The (111) surface of L12 La3In (Pm-3m) (8.8 Å film) was studied in r2SCAN meta-GGA, where its vacuum work function equals 3.09 eV.

Within r2SCAN meta-GGA, the WPt(110) surface (P4/mmm, no. 123) (11.6 Å thin film) is found to have a vacuum work function of 4.68 eV.

The (11-20) surface of CrMoCN (P3m1) (5.6 Å film) was studied in DFT (PBE) (remark: doubtful), where its vacuum work function equals 4.20 eV.

the Cr<sub>2</sub>CO(11-20) surface (P-6m2, no. 187) (8.2 Å thin film) was studied in revPBE (remark: doubtful), where its vacuum work function equals 4.19 eV.